r²SCAN predicts that CaSnO2S in P4mm has a ΔE_hull of 22 meV/atom, a cohesive energy of the solid of 4.88 eV/atom, a calculated density of 4.33 g/cm3 and a formation energy per atom including spin-orbit coupling of -2.080 eV/atom. r²SCAN predicts that Y3NiIn3Si2 in P-62m has an ω_p of 3.19 eV, a √⟨v_F²⟩ of 4.15 ×10⁵ m/s, a ρ_0λ product of 22.0 ×10⁻¹⁶ Ω m², a minimum plasma frequency of 2.78 eV, a max. plasma freq. of 3.37 eV and a product of bulk resistivity and mean free path (ρ_0λ) along the optimal axis of 19.7 ×10⁻¹⁶ Ω m². r²SCAN gives Sn5Sb in P6/mmm a spectral position of the reflectivity minimum of 630 nm and a dip reflectance of 77 %. r2SCAN shifted to the HSE06 gap predicts that PaSiO4F in C2/m has a refractive index in the long-wavelength limit of 1.81, an ion-clamped dielectric constant of 3.28, a refractive index at 589 nm of 1.85, a static electronic birefringence of 0.015, a Δn(589 nm) of 0.018 and a V-number of 32.